{"compound": "alpha-cristobalite SiO2 (101) surface carrying 4.9 × 10¹⁴ single silanols/cm²", "system": "band of the rock of CH3 bonded to C (the lower in wavenumber of 2 such; 2 modes per cell) at the reacting site after the step O-H* + Hf(MeCp)2Me(OMe) → O-Hf(MeCp)2Me* + MeOH, 1.6 nm² cell", "method": "r²SCAN+rVV10", "remark": "such values missed their lab check in r2SCAN+rVV10; the product may have lower forms", "lower end of the band's harmonic frequency range [cm-1]": 988, "harmonic wavenumber of the highest mode in the band [cm-1]": 994}
{"compound": "otherwise H-terminated Si(001)-2×1", "system": "band of the bend of GeH bonded to Ge and two Si (2 modes per cell) at the reacting site before the step Br* + H* → HBr(g) (at the two atoms of one dimer (Ge-Br and Ge-H)), 2.4 nm² cell", "method": "r²SCAN+rVV10", "lower end of the band's harmonic frequency range [cm-1]": 544, "harmonic wavenumber of the highest mode in the band [cm-1]": 570}
{"compound": "β-Si3N4(0001) with 6.0 NH2 and 6.0 NH per nm²", "system": "band of the wag of CH2 bonded to C and N (mixed with the umbrella of CH3 bonded to C; 2 modes per cell) at the reacting site before the step N-Hf(NH2)(NEtMe)2* + NH3 → N-Hf(NH2)2(NEtMe)* + HNEtMe (earlier: Hf(NEtMe)4 binds at N-H and loses NEtMe as HNEtMe, then NH3 replaces the grafted group's NEtMe with NH2, releasing HNEtMe), 1.5 nm² cell", "method": "r²SCAN+rVV10", "remark": "such values missed their lab check in r2SCAN+rVV10", "lower end of the band's harmonic frequency range [cm-1]": 1364, "harmonic wavenumber of the highest mode in the band [cm-1]": 1388}
{"compound": "p(2×2)-O on Ru(0001) at a quarter monolayer in hcp hollows", "system": "band of the bend of CH bonded to two C and Pt (the 6th highest in wavenumber of 7 such; 2 modes per cell) at the reacting site after the step Pt(MeCp)Me3 → Pt(MeCp)Me2* + Me*, 1.0 nm² cell", "method": "r²SCAN+rVV10", "remark": "such values missed their lab check in r2SCAN+rVV10; the product may have lower forms", "lower end of the band's harmonic frequency range [cm-1]": 871, "harmonic wavenumber of the highest mode in the band [cm-1]": 892}